DFT results

| Crystal | Theory | Closest atomic contact across the interface [Å] | Interface dipole (ID) [eV] |
|---|---|---|---|
| P63/mmc Ho(10-11) on F-43m ScAuSn(110) | r2SCAN+rVV10 | 2.83 | -1.00 |